Simulation summary

a-Zr15.1Hf11.8Al9.9O52.5N10.7 | r2SCAN meta-GGA (remark: a learned potential made the glass) | static dielectric constant: 21.3
amorphous La31Hf28Si21Nb20 oxide | r2SCAN meta-GGA (remark: a learned potential made the glass) | static dielectric constant: 18.0
a-Al29.9La6.3Ti3.1O60.6 | r2SCAN meta-GGA (remark: a learned potential made the glass) | static dielectric constant: 12.6
amorphous germanium-arsenic-tellurium (48 at.% Ge, 5 at.% As and 47 at.% Te) | r2SCAN meta-GGA (remark: a learned potential made the glass) | static dielectric constant: 32.4
a-SiCN:H (45 at.% Si, 23 at.% C, 11 at.% N and 21 at.% H, ρ = 2.408 g/cm³) | r2SCAN meta-GGA (remark: a learned potential made the glass) | static dielectric constant: 9.51
a-Si26Ti7.3O66.7 | r2SCAN meta-GGA (remark: a learned potential made the glass) | static dielectric constant: 5.41
a-Hf13.1Al10.7Ta9.7O66.5 | r2SCAN meta-GGA (remark: a learned potential made the glass) | static dielectric constant: 16.7
a-Zn33.1In13.5O53.4 | r2SCAN meta-GGA (remark: a learned potential made the glass) | static dielectric constant: 13.3
a-La22.2Si6.3Hf5.2Zr3.3O63 | r2SCAN meta-GGA (remark: a learned potential made the glass) | static dielectric constant: 21.3
a-Si26.4B8.3O65.3 | r2SCAN meta-GGA (remark: a learned potential made the glass) | static dielectric constant: 3.74
amorphous Si52Al34B14 oxynitride with 5% N | r2SCAN meta-GGA (remark: a learned potential made the glass) | static dielectric constant: 5.00
amorphous Ti50Hf37Al13 oxide | r2SCAN meta-GGA (remark: a learned potential made the glass) | static dielectric constant: 21.0
amorphous Ti83Ta17 oxide | r2SCAN meta-GGA (remark: a learned potential made the glass) | static dielectric constant: 30.9
amorphous germanium-tellurium-selenium (41 at.% Ge, 27 at.% Te and 32 at.% Se) | r2SCAN meta-GGA (remark: a learned potential made the glass) | static dielectric constant: 22.2
amorphous germanium-antimony-tellurium-selenium (10 at.% Ge, 11 at.% Sb, 12 at.% Te and 67 at.% Se) | r2SCAN meta-GGA (remark: a learned potential made the glass) | static dielectric constant: 14.0
amorphous Si33Al28Mg23B16 oxynitride with 47% N | r2SCAN meta-GGA (remark: a learned potential made the glass) | static dielectric constant: 8.09
amorphous Si36N35C29 at 2.756 g/cm³ | r2SCAN meta-GGA (remark: a learned potential made the glass) | static dielectric constant: 9.41
a-In17.4Si10.9Sn8O63.8 | r2SCAN meta-GGA (remark: a learned potential made the glass) | static dielectric constant: 11.2
a-Ti24.4Nb4.8Ta2.9O67.9 | r2SCAN meta-GGA (remark: a learned potential made the glass) | static dielectric constant: 30.4
a-Hf29.6Mg3.5La1.7O65.2 | r2SCAN meta-GGA (remark: a learned potential made the glass) | static dielectric constant: 19.4
a-Si25.7Al3.4Ti3.1B2.1O65.8 | r2SCAN meta-GGA (remark: a learned potential made the glass) | static dielectric constant: 4.54
a-Si28Ge5.3O66.7 | r2SCAN meta-GGA (remark: a learned potential made the glass) | static dielectric constant: 4.30
amorphous indium-arsenic-antimony-tellurium (13 at.% In, 39 at.% As, 17 at.% Sb and 31 at.% Te) | r2SCAN meta-GGA (remark: a learned potential made the glass) | static dielectric constant: 28.8
a-Zr11.1Hf8.7Al7.7Ta6.1O66.4 | r2SCAN meta-GGA (remark: a learned potential made the glass) | static dielectric constant: 18.3